Calculated properties

- amorphous Si2N2O with 1.7 NH2, 3.4 OH and 3.4 NH per nm², etch step (*NH)2(*O)Si(OH) + HF(g) → (*NH)2SiF(OH) + *OH (HF breaking the Si-O back bond, with a neighbouring group of the surface as the proton's relay), at the Si that starts bonded to O at 1.62, O at 1.66, N at 1.70 and N at 1.73 Å, whose 1.66 Å bond breaks, 1.18 nm² cell: RPBE//r2SCAN+rVV10 (remark: r2SCAN+rVV10 missed its lab check on barriers; a higher saddle may lie on the way; its edge-sharing tetrahedra may be unusually reactive; one patch of a glass that a learned potential made; one site of one small amorphous model; the saddle covers only a later part of the step; the surface is metastable, as it has a lower form) Ea (from the adsorbed state) 2.50 eV
- hydroxylated wz-ZnO ((10-10)) with surface densities of 3.0 terminal OH, 3.0 bridging OH and 3.0 H2O per nm², reaction O-H* + Zr(NMe2)4 → O-Zr(NMe2)3* + HNMe2 (first ligand exchange), in-plane supercell area 1.34 nm²: HSE06-D3(BJ)//r2SCAN+rVV10 (remark: r2SCAN+rVV10 missed its lab check on barriers; a barrierless path may exist; a higher saddle may lie on the way; a lower path may exist; the saddle covers only a later part of the step) reaction barrier referenced to the starting point of the path 0.22 eV, ΔE‡ measured from the infinitely separated reactants -1.34 eV, effective energy barrier including the desorption step (largest climb from any state to any later state) 0.22 eV
- bare Ge(100), with buckled dimers (p(2×2)), reaction H2 → H* + H* (dissociative adsorption), 1.28 nm² cell: rev-vdW-DF2//r2SCAN+rVV10 (remark: r2SCAN+rVV10 missed its lab check on barriers) Ea from the adsorbed state 0.68 eV, ΔE‡ measured from the infinitely separated reactants 0.63 eV, activation energy for the back reaction 1.28 eV, effective energy barrier (largest climb from any state to any later state on the path) 0.68 eV
- β-Si3N4(10-10) with 4.5 × 10¹⁴ NH2/cm² and 4.5 × 10¹⁴ NH/cm², etch step (*N)3SiF + HCl(g) → (*N)2SiClF + *NH (HCl breaking the Si-N back bond), A_cell = 1.32 nm²: RPBE//r2SCAN+rVV10 (remark: r2SCAN+rVV10 missed its lab check on barriers; a higher saddle may lie on the way; a proton is already shared or passed in the adsorbed state) Ea (from the adsorbed state) 2.10 eV
- otherwise unpassivated InAs(110) surface, reaction Cl* + H* → HCl(g) (recombinative desorption) at two top atoms that face each other across a trough (In-Cl and As-H), in-plane supercell area 1.57 nm²: ωB97M-V//r2SCAN+rVV10 (remark: r2SCAN+rVV10 missed its lab check on barriers) Ea 0.71 eV, backward barrier from the adsorbed products 0.09 eV, effective energy barrier including the desorption step (largest climb from any state to any later state) 1.05 eV
- α-cristobalite SiO2(101) terminated by 4.9 non-geminal single silanol groups per nm², reaction O-H* + Co(iPr-amd)2 → O-Co(iPr-amd)* + HiPr-amd (first ligand exchange; iPr-amd = N,N'-diisopropylacetamidinato), in-plane supercell area 1.63 nm²: r2SCAN+rVV10 (remark: this method missed its lab check on barriers; a spin crossing wasn't calculated; its electronic state is in doubt) Ea from the adsorbed state 0.24 eV
- (2×2) reconstruction of clean InP(111)A, reaction Si2H6(g) → SiH3* + SiH3* (dissociative adsorption; SiH3 goes to the In atom and SiH3 to the P atom) at two bonded surface atoms (bare In and bare P), in-plane supercell area 1.80 nm²: rev-vdW-DF2//r2SCAN+rVV10 (remark: r2SCAN+rVV10 missed its lab check on barriers) Ea from the adsorbed state 1.34 eV, ΔE‡ measured from the infinitely separated reactants 1.00 eV, activation energy for the back reaction 1.36 eV, effective energy barrier (largest climb from any state to any later state on the path) 1.34 eV
- GaN(10-10), outermost Ga atoms each bonded to one NH2, outermost N atoms each bonded to one H, reaction N-GaMe2* + NH2 → N-GaMe(NH2)* + Me (ligand's substitution by a radical; following N-H* + GaMe3 → N-GaMe2* + CH4; the grafted Ga is bonded to one N and one NH2 of the surface), in-plane supercell area 0.99 nm²: HSE06-D3(BJ)//r2SCAN+rVV10 (remark: not checked against measurements) Ea from the adsorbed state 0.96 eV, ΔE‡ measured from the infinitely separated reactants 0.76 eV, backward barrier from the adsorbed products 1.82 eV, effective energy barrier including the desorption step (largest climb from any state to any later state) 0.96 eV